r²SCAN+rVV10//rev-vdW-DF2 predicts that HCOOH* → CHOH* + O* on Ir(111) precovered with 2.9 CH2CHCH2/nm² (surface cell area 1.03 nm²) (remark: not checked against measurements) has a reaction energy for separately adsorbed reactants and products of 0.19 eV.
optB88-vdW//rev-vdW-DF2 gives the reaction O3* → O2* + O* on Ru(0001) precovered with 2.9 PF3 per nm² (1.02 nm² cell) (remark: not checked against measurements; an adsorbed state may be short-lived; only a state on top of the layer, and a chemisorbed one may have been missed; it may split as it lands) a reaction energy for separately adsorbed reactants and products of -6.48 eV.